At the r2SCAN+rVV10 level, Am4OBr6 (P6_3mc) (at 300 K) shows a lattice thermal conductivity of 0.50 W/(m K), an isotopically pure lattice thermal conductivity of 0.50 W/(m K), a lattice thermal conductivity in 100 nm grains of 0.41 W/(m K), a lattice thermal diffusivity of 0.34 mm²/s, an isochoric heat capacity of 1.45 MJ/(m³ K) and a heat capacity weighted anharmonic linewidth percent of frequency of 4.9.

At the r2SCAN + spin-orbit coupling level, electrons in SrCaZnAs2 (Cmc21) (remark: The undoped crystal's own electrons and holes change the coefficient by 10 μV/K or more up to 10¹⁸ per cm³ at 900 K, and the second set's often at heavier doping and lower temperature too. Those values hang on the gap, and on giving electrons and holes the same relaxation time. r2SCAN usually makes a gap too narrow. HSE06 gives these bands a gap of 1.24 eV) shows a Seebeck coefficient at 300 K (doping 1e+18 per cm³) of -397 μV/K, a Seebeck coefficient at 300 K (doping 1e+19 per cm³) of -208 μV/K and a Seebeck coefficient at 300 K (doping 1e+20 per cm³) of -74 μV/K.